Computed values

orthorhombic Co1 Cr1 O4 (Pnma); r²SCAN+U shifted to the HSE06 gap; refractive index at 589 nm (along a): 2.62; refractive index at 589 nm (along b): 2.46; refractive index at 589 nm (along c): 2.44
Sr2GeI6 (R-3m); r²SCAN+rVV10 shifted to the HSE06 gap; refractive index at 589 nm (across c): 2.35; refractive index at 589 nm (along c): 2.21
K2NaZnH5 (I4/mcm); r²SCAN shifted to the HSE06 gap; refractive index at 589 nm (across c): 1.73; refractive index at 589 nm (along c): 1.76
orthorhombic Ge2 N3 Na1 (Cmc2$_1$); r²SCAN shifted to the HSE06 gap; refractive index at 589 nm (along a): 2.17; refractive index at 589 nm (along b): 2.12; refractive index at 589 nm (along c): 2.11
C26H46O4 (P-1); r²SCAN+rVV10 shifted to the HSE06 gap; refractive index at 589 nm (at 49° from c): 1.57; refractive index at 589 nm (at 42° from c): 1.69; refractive index at 589 nm (at 48° from a): 1.71
orthorhombic Be1 S2 Zn1 (Pmc2$_1$); r²SCAN shifted to the HSE06 gap; refractive index at 589 nm (along a): 2.31; refractive index at 589 nm (along b): 2.33; refractive index at 589 nm (along c): 2.34
KBPO4F (Cc); r²SCAN shifted to the HSE06 gap; refractive index at 589 nm (at 20° from a): 1.51; refractive index at 589 nm (along b): 1.51; refractive index at 589 nm (at 19° from c): 1.53
PO2 (P21/m); r²SCAN+rVV10 shifted to the HSE06 gap; refractive index at 589 nm (at 31° from c): 1.70; refractive index at 589 nm (at 30° from a): 1.78; refractive index at 589 nm (along b): 1.92
orthorhombic La2 Pd1 Te3 (Pnma); r²SCAN+rVV10 shifted to the HSE06 gap; refractive index at 589 nm (along a): 4.33; refractive index at 589 nm (along b): 3.89; refractive index at 589 nm (along c): 4.07
triclinic C$_{13}$H$_{10}$BrNO$_2$ (P-1); r²SCAN+rVV10 shifted to the HSE06 gap; refractive index at 589 nm (at 8° from a): 1.63; refractive index at 589 nm (nearly perpendicular to the ab plane): 2.04; refractive index at 589 nm (nearly perpendicular to the ac plane): 2.19
orthorhombic Al4 Ba1 O8 Sr1 (Imm2); r²SCAN shifted to the HSE06 gap; refractive index at 589 nm (along a): 1.68; refractive index at 589 nm (along b): 1.69; refractive index at 589 nm (along c): 1.67
monoclinic Ce1 O6 Sr2 Zr1 (P2$_1$/c); r²SCAN shifted to the HSE06 gap; refractive index at 589 nm (nearly perpendicular to the ab plane): 2.03; refractive index at 589 nm (along b): 2.04; refractive index at 589 nm (at 9° from a): 2.04